{"compound": "AgCuS", "space_group": "No. 63", "system": "electrons in the conduction band", "method": "r2SCAN with spin–orbit coupling", "remark": "The undoped crystal's own electrons and holes change the coefficient by 10 μV/K or more up to 10¹⁹ per cm³ at 600 K and up to 10¹⁹ at 900 K, and the second set's often at heavier doping and lower temperature too. Those values hang on the gap, and on giving electrons and holes the same relaxation time. r2SCAN usually makes a gap too narrow. HSE06 gives these bands a gap of 1.03 eV", "Seebeck coefficient at 600 K (doping 1e+18 per cm³) [μV/K]": -215, "Seebeck coefficient at 600 K (doping 1e+19 per cm³) [μV/K]": -438, "Seebeck coefficient at 600 K (doping 1e+20 per cm³) [μV/K]": -273, "Seebeck coefficient at 600 K (doping 1e+21 per cm³) [μV/K]": -102}
{"compound": "BaCu2SiTe4", "space_group": "I222", "system": "electrons", "method": "r2SCAN with spin–orbit coupling", "remark": "The undoped crystal's own electrons and holes change the coefficient by 10 μV/K or more up to 10¹⁸ per cm³ at 300 K, up to 10¹⁹ at 600 K and up to 10¹⁹ at 900 K, and the second set's often at heavier doping and lower temperature too. Those values hang on the gap, and on giving electrons and holes the same relaxation time. r2SCAN usually makes a gap too narrow. HSE06 gives these bands a gap of 0.59 eV", "Seebeck coefficient at 600 K (doping 1e+18 per cm³) [μV/K]": -49, "Seebeck coefficient at 600 K (doping 1e+19 per cm³) [μV/K]": -134, "Seebeck coefficient at 600 K (doping 1e+20 per cm³) [μV/K]": -91}
{"compound": "IO6RbSn", "space_group": "No. 182", "system": "electrons in the conduction band", "method": "HSE06 with spin–orbit coupling", "Seebeck coefficient at 600 K (doping 1e+18 per cm³) [μV/K]": -515, "Seebeck coefficient at 600 K (doping 1e+19 per cm³) [μV/K]": -319, "Seebeck coefficient at 600 K (doping 1e+20 per cm³) [μV/K]": -141, "Seebeck coefficient at 600 K (doping 1e+21 per cm³) [μV/K]": -41}
{"compound": "BaTiF6", "space_group": "R-3m", "system": "electrons", "method": "HSE06 with spin–orbit coupling", "remark": "The electrons are so heavy that they may hop rather than move in bands, which the calculation assumes", "Seebeck coefficient at 600 K (doping 1e+18 per cm³) [μV/K]": -846, "Seebeck coefficient at 600 K (doping 1e+19 per cm³) [μV/K]": -647, "Seebeck coefficient at 600 K (doping 1e+20 per cm³) [μV/K]": -449, "Seebeck coefficient at 600 K (doping 1e+21 per cm³) [μV/K]": -250}
{"compound": "HoRbSe2", "space_group": "No. 166", "system": "electrons in the conduction band", "method": "r2SCAN with spin–orbit coupling", "Seebeck coefficient at 600 K (doping 1e+18 per cm³) [μV/K]": -620, "Seebeck coefficient at 600 K (doping 1e+19 per cm³) [μV/K]": -423, "Seebeck coefficient at 600 K (doping 1e+20 per cm³) [μV/K]": -231, "Seebeck coefficient at 600 K (doping 1e+21 per cm³) [μV/K]": -81}
{"compound": "high-temperature B3Ba3O9Y", "system": "electrons in the conduction band", "method": "r2SCAN with spin–orbit coupling", "Seebeck coefficient at 600 K (doping 1e+18 per cm³) [μV/K]": -707, "Seebeck coefficient at 600 K (doping 1e+19 per cm³) [μV/K]": -508, "Seebeck coefficient at 600 K (doping 1e+20 per cm³) [μV/K]": -312, "Seebeck coefficient at 600 K (doping 1e+21 per cm³) [μV/K]": -128}
{"compound": "pyrite-type MgSe2", "system": "electrons in the conduction band", "method": "r2SCAN with spin–orbit coupling", "Seebeck coefficient at 600 K (doping 1e+18 per cm³) [μV/K]": -728, "Seebeck coefficient at 600 K (doping 1e+19 per cm³) [μV/K]": -529, "Seebeck coefficient at 600 K (doping 1e+20 per cm³) [μV/K]": -332, "Seebeck coefficient at 600 K (doping 1e+21 per cm³) [μV/K]": -146}
{"compound": "BaLi2MgO8P2", "space_group": "No. 147", "system": "hole carriers", "method": "HSE06 with spin–orbit coupling", "Seebeck coefficient at 600 K (doping 1e+18 per cm³) [μV/K]": 835, "Seebeck coefficient at 600 K (doping 1e+19 per cm³) [μV/K]": 636, "Seebeck coefficient at 600 K (doping 1e+20 per cm³) [μV/K]": 438, "Seebeck coefficient at 600 K (doping 1e+21 per cm³) [μV/K]": 242}
{"compound": "spinel N4Sn3", "space_group": "No. 227", "system": "electrons in the conduction band", "method": "HSE06 with spin–orbit coupling", "Seebeck coefficient at 600 K (doping 1e+18 per cm³) [μV/K]": -330, "Seebeck coefficient at 600 K (doping 1e+19 per cm³) [μV/K]": -151, "Seebeck coefficient at 600 K (doping 1e+20 per cm³) [μV/K]": -45}
{"compound": "Li4Sb4Sr3", "space_group": "No. 71", "system": "electrons in the conduction band", "method": "r2SCAN with spin–orbit coupling", "remark": "The undoped crystal's own electrons and holes change the coefficient by 10 μV/K or more up to 10²⁰ per cm³ at 300 K, up to 10²⁰ at 600 K and up to 10²⁰ at 900 K, and the second set's often at heavier doping and lower temperature too. Those values hang on the overlap, and on giving electrons and holes the same relaxation time. r2SCAN can close a real gap. HSE06 gives these bands no gap", "Seebeck coefficient at 600 K (doping 1e+18 per cm³) [μV/K]": -6, "Seebeck coefficient at 600 K (doping 1e+19 per cm³) [μV/K]": -7, "Seebeck coefficient at 600 K (doping 1e+20 per cm³) [μV/K]": -13, "Seebeck coefficient at 600 K (doping 1e+21 per cm³) [μV/K]": -28}
{"compound": "ordered HgSe0.5S0.5", "space_group": "No. 122", "system": "electrons in the conduction band", "method": "HSE06 with spin–orbit coupling", "Seebeck coefficient at 600 K (doping 1e+18 per cm³) [μV/K]": -79, "Seebeck coefficient at 600 K (doping 1e+19 per cm³) [μV/K]": -70}
{"compound": "Ag2AsCuS4", "space_group": "No. 82", "system": "electrons in the conduction band", "method": "r2SCAN with spin–orbit coupling", "remark": "The undoped crystal's own electrons and holes change the coefficient by 10 μV/K or more up to 10¹⁸ per cm³ at 600 K and up to 10¹⁹ at 900 K, and the second set's often at heavier doping and lower temperature too. Those values hang on the gap, and on giving electrons and holes the same relaxation time. r2SCAN usually makes a gap too narrow. HSE06 gives these bands a gap of 1.34 eV", "Seebeck coefficient at 600 K (doping 1e+18 per cm³) [μV/K]": -356, "Seebeck coefficient at 600 K (doping 1e+19 per cm³) [μV/K]": -195, "Seebeck coefficient at 600 K (doping 1e+20 per cm³) [μV/K]": -125, "Seebeck coefficient at 600 K (doping 1e+21 per cm³) [μV/K]": -76}
{"compound": "As2BRb3", "space_group": "No. 15", "system": "electrons in the conduction band", "method": "HSE06 with spin–orbit coupling", "Seebeck coefficient at 600 K (doping 1e+18 per cm³) [μV/K]": -531, "Seebeck coefficient at 600 K (doping 1e+19 per cm³) [μV/K]": -338, "Seebeck coefficient at 600 K (doping 1e+20 per cm³) [μV/K]": -182, "Seebeck coefficient at 600 K (doping 1e+21 per cm³) [μV/K]": -68}
{"compound": "HfNi4Sb4Zr2", "space_group": "No. 121", "system": "electrons in the conduction band", "method": "r2SCAN with spin–orbit coupling", "remark": "The undoped crystal's own electrons and holes change the coefficient by 10 μV/K or more up to 10¹⁸ per cm³ at 600 K and up to 10¹⁹ at 900 K, and the second set's often at heavier doping and lower temperature too. Those values hang on the gap, and on giving electrons and holes the same relaxation time. HSE06 gives these bands a gap of 0.82 eV", "Seebeck coefficient at 600 K (doping 1e+18 per cm³) [μV/K]": -630, "Seebeck coefficient at 600 K (doping 1e+19 per cm³) [μV/K]": -470, "Seebeck coefficient at 600 K (doping 1e+20 per cm³) [μV/K]": -276, "Seebeck coefficient at 600 K (doping 1e+21 per cm³) [μV/K]": -107}
{"compound": "AgGaGeSe4", "space_group": "No. 82", "system": "hole carriers", "method": "r2SCAN with spin–orbit coupling", "Seebeck coefficient at 600 K (doping 1e+18 per cm³) [μV/K]": 768, "Seebeck coefficient at 600 K (doping 1e+19 per cm³) [μV/K]": 570, "Seebeck coefficient at 600 K (doping 1e+20 per cm³) [μV/K]": 373, "Seebeck coefficient at 600 K (doping 1e+21 per cm³) [μV/K]": 182}
{"compound": "orthorhombic Li4S4Sn", "system": "hole carriers", "method": "r2SCAN with spin–orbit coupling", "Seebeck coefficient at 600 K (doping 1e+18 per cm³) [μV/K]": 682, "Seebeck coefficient at 600 K (doping 1e+19 per cm³) [μV/K]": 485, "Seebeck coefficient at 600 K (doping 1e+20 per cm³) [μV/K]": 294, "Seebeck coefficient at 600 K (doping 1e+21 per cm³) [μV/K]": 134}
{"compound": "ordered In0.25Al0.75Sb", "space_group": "No. 215", "system": "hole carriers", "method": "HSE06 with spin–orbit coupling", "Seebeck coefficient at 600 K (doping 1e+18 per cm³) [μV/K]": 531, "Seebeck coefficient at 600 K (doping 1e+19 per cm³) [μV/K]": 335, "Seebeck coefficient at 600 K (doping 1e+20 per cm³) [μV/K]": 157, "Seebeck coefficient at 600 K (doping 1e+21 per cm³) [μV/K]": 55}
{"compound": "O4ScV", "space_group": "No. 13", "system": "hole carriers", "method": "r2SCAN with spin–orbit coupling", "Seebeck coefficient at 600 K (doping 1e+18 per cm³) [μV/K]": 719, "Seebeck coefficient at 600 K (doping 1e+19 per cm³) [μV/K]": 521, "Seebeck coefficient at 600 K (doping 1e+20 per cm³) [μV/K]": 326, "Seebeck coefficient at 600 K (doping 1e+21 per cm³) [μV/K]": 150}
{"compound": "NaNbS2", "space_group": "No. 194", "system": "electrons in the conduction band", "method": "r2SCAN with spin–orbit coupling", "remark": "The undoped crystal's own electrons and holes change the coefficient by 10 μV/K or more up to 10¹⁹ per cm³ at 900 K, and the second set's often at heavier doping and lower temperature too. Those values hang on the gap, and on giving electrons and holes the same relaxation time. r2SCAN usually makes a gap too narrow. HSE06 gives these bands a gap of 1.12 eV", "Seebeck coefficient at 600 K (doping 1e+18 per cm³) [μV/K]": -688, "Seebeck coefficient at 600 K (doping 1e+19 per cm³) [μV/K]": -494, "Seebeck coefficient at 600 K (doping 1e+20 per cm³) [μV/K]": -299, "Seebeck coefficient at 600 K (doping 1e+21 per cm³) [μV/K]": -122}
{"compound": "Zn4SeS3", "space_group": "R3m", "system": "holes", "method": "HSE06 with spin–orbit coupling", "Seebeck coefficient at 600 K (doping 1e+18 per cm³) [μV/K]": 529, "Seebeck coefficient at 600 K (doping 1e+19 per cm³) [μV/K]": 332, "Seebeck coefficient at 600 K (doping 1e+20 per cm³) [μV/K]": 151, "Seebeck coefficient at 600 K (doping 1e+21 per cm³) [μV/K]": 60}
{"compound": "HfO8SrV2", "space_group": "No. 12", "system": "electrons in the conduction band", "method": "HSE06 with spin–orbit coupling", "Seebeck coefficient at 600 K (doping 1e+18 per cm³) [μV/K]": -627, "Seebeck coefficient at 600 K (doping 1e+19 per cm³) [μV/K]": -430, "Seebeck coefficient at 600 K (doping 1e+20 per cm³) [μV/K]": -237, "Seebeck coefficient at 600 K (doping 1e+21 per cm³) [μV/K]": -71}
{"compound": "BaF12Sb2", "space_group": "No. 2", "system": "hole carriers", "method": "r2SCAN with spin–orbit coupling", "remark": "The holes are so heavy that they may hop rather than move in bands, which the calculation assumes", "Seebeck coefficient at 600 K (doping 1e+18 per cm³) [μV/K]": 894, "Seebeck coefficient at 600 K (doping 1e+19 per cm³) [μV/K]": 696, "Seebeck coefficient at 600 K (doping 1e+20 per cm³) [μV/K]": 498, "Seebeck coefficient at 600 K (doping 1e+21 per cm³) [μV/K]": 300}
{"compound": "Mg7N6Si", "space_group": "No. 72", "system": "electrons in the conduction band", "method": "HSE06 with spin–orbit coupling", "Seebeck coefficient at 600 K (doping 1e+18 per cm³) [μV/K]": -421, "Seebeck coefficient at 600 K (doping 1e+19 per cm³) [μV/K]": -230, "Seebeck coefficient at 600 K (doping 1e+20 per cm³) [μV/K]": -80}
{"compound": "BaPt2S4", "space_group": "No. 11", "system": "electrons in the conduction band", "method": "r2SCAN with spin–orbit coupling", "Seebeck coefficient at 600 K (doping 1e+18 per cm³) [μV/K]": -624, "Seebeck coefficient at 600 K (doping 1e+19 per cm³) [μV/K]": -426, "Seebeck coefficient at 600 K (doping 1e+20 per cm³) [μV/K]": -230, "Seebeck coefficient at 600 K (doping 1e+21 per cm³) [μV/K]": -62}
{"compound": "N8O6P6Sr3", "space_group": "No. 147", "system": "hole carriers", "method": "HSE06 with spin–orbit coupling", "Seebeck coefficient at 600 K (doping 1e+18 per cm³) [μV/K]": 668, "Seebeck coefficient at 600 K (doping 1e+19 per cm³) [μV/K]": 470, "Seebeck coefficient at 600 K (doping 1e+20 per cm³) [μV/K]": 271, "Seebeck coefficient at 600 K (doping 1e+21 per cm³) [μV/K]": 83}
{"compound": "B4C", "space_group": "Cm", "system": "holes", "method": "r2SCAN with spin–orbit coupling", "Seebeck coefficient at 600 K (doping 1e+18 per cm³) [μV/K]": 547, "Seebeck coefficient at 600 K (doping 1e+19 per cm³) [μV/K]": 352, "Seebeck coefficient at 600 K (doping 1e+20 per cm³) [μV/K]": 185, "Seebeck coefficient at 600 K (doping 1e+21 per cm³) [μV/K]": 106}
{"compound": "LaO4V", "space_group": "No. 14", "system": "electrons in the conduction band", "method": "HSE06 with spin–orbit coupling", "Seebeck coefficient at 600 K (doping 1e+18 per cm³) [μV/K]": -805, "Seebeck coefficient at 600 K (doping 1e+19 per cm³) [μV/K]": -607, "Seebeck coefficient at 600 K (doping 1e+20 per cm³) [μV/K]": -408, "Seebeck coefficient at 600 K (doping 1e+21 per cm³) [μV/K]": -209}
{"compound": "BrLaO", "space_group": "No. 129", "system": "hole carriers", "method": "HSE06 with spin–orbit coupling", "Seebeck coefficient at 600 K (doping 1e+18 per cm³) [μV/K]": 709, "Seebeck coefficient at 600 K (doping 1e+19 per cm³) [μV/K]": 511, "Seebeck coefficient at 600 K (doping 1e+20 per cm³) [μV/K]": 319, "Seebeck coefficient at 600 K (doping 1e+21 per cm³) [μV/K]": 149}
{"compound": "O2STb2", "space_group": "No. 164", "system": "hole carriers", "method": "hybrid DFT (HSE06)", "Seebeck coefficient at 600 K (doping 1e+18 per cm³) [μV/K]": 688, "Seebeck coefficient at 600 K (doping 1e+19 per cm³) [μV/K]": 490, "Seebeck coefficient at 600 K (doping 1e+20 per cm³) [μV/K]": 293, "Seebeck coefficient at 600 K (doping 1e+21 per cm³) [μV/K]": 108}
{"compound": "BiFMgO2", "space_group": "No. 99", "system": "electrons in the conduction band", "method": "HSE06 with spin–orbit coupling", "Seebeck coefficient at 600 K (doping 1e+18 per cm³) [μV/K]": -488, "Seebeck coefficient at 600 K (doping 1e+19 per cm³) [μV/K]": -291, "Seebeck coefficient at 600 K (doping 1e+20 per cm³) [μV/K]": -113}
{"compound": "AsF3O", "space_group": "No. 1", "system": "electrons in the conduction band", "method": "HSE06 with spin–orbit coupling", "Seebeck coefficient at 600 K (doping 1e+18 per cm³) [μV/K]": -546, "Seebeck coefficient at 600 K (doping 1e+19 per cm³) [μV/K]": -349, "Seebeck coefficient at 600 K (doping 1e+20 per cm³) [μV/K]": -166, "Seebeck coefficient at 600 K (doping 1e+21 per cm³) [μV/K]": -51}
{"compound": "scheelite GeHfO4", "system": "hole carriers", "method": "HSE06 with spin–orbit coupling", "Seebeck coefficient at 600 K (doping 1e+18 per cm³) [μV/K]": 834, "Seebeck coefficient at 600 K (doping 1e+19 per cm³) [μV/K]": 636, "Seebeck coefficient at 600 K (doping 1e+20 per cm³) [μV/K]": 438, "Seebeck coefficient at 600 K (doping 1e+21 per cm³) [μV/K]": 243}